Calculated properties

| crystal | system | method | remark | transition level above valence band of In0.5Ga0.5P (0/-1) [eV] | transition level below conduction band of In0.5Ga0.5P (0/-1) [eV] |
|---|---|---|---|---|---|
| near-interface H_i at the GaAs(001)/pseudomorphic In₀.₅Ga₀.₅P interface | 5.3 Å into In₀.₅Ga₀.₅P from interface 1, charge +1 configuration bonded to 1 P, charge -1 configuration bonded to 1 Ga | hybrid DFT (HSE06) | one site in one model; a metastable level; its depth differs with its charge; this method missed its lab check | 0.85 | 0.90 |